Computed values

formula & case & theory & remark & result \\
\hline
interstitial C at the coincidence interface of C54 TiSi2(001) with two sheets of graphene & most stable site, one solute atom per 0.59 nm², matched at 1:4 surface cells, rotated by 0.1°, graphene strained by -2.8% and -3.4%, with a the shortest axis and c the longest & r2SCAN+rVV10 & an idealized interface, with no sites tried inside the graphene & shortest C-Si distance from the solute 1.80 angstrom; shortest C-Ti distance from the solute 2.12 angstrom; Bader charge of the C solute -2.53 e; m_Hirshfeld of the C solute 0.00 μ_B; Voronoi volume of the C solute 11.0 Å³ \\
C substituting for Si at the coincidence interface of tetragonal MoSi2(110) with Si-terminated 3C-SiC(111) & most stable site, one solute atom per 0.71 nm², matched at 4:9 surface cells, rotated by 0.1°, SiC strained by -2% and -2.3% & DFT-r2SCAN & an idealized interface, with no sites tried inside the SiC; a lower, rearranged form isn't counted & shortest C-Si distance from the solute 1.82 angstrom; shortest C-Mo distance from the solute 2.16 angstrom; Bader charge of the C solute -2.11 e; m_Hirshfeld of the C solute 0.00 μ_B; Voronoi volume of the C solute 13.4 Å³ \\
tetragonal WSi2(110)/TiN(111) CSL heterointerface (N-terminated TiN) with interstitial C & most stable site, one solute atom per 0.71 nm², matched at 4:9 surface cells, rotated by 0.2°, TiN strained by 1.2% and 0.4% & DFT-r2SCAN & an idealized interface, with no sites tried inside the TiN & shortest C-Si distance from the solute 1.84 angstrom; shortest C-W distance from the solute 2.32 angstrom; Bader charge of the C solute -2.41 e; Voronoi volume of the C solute 11.3 Å³ \\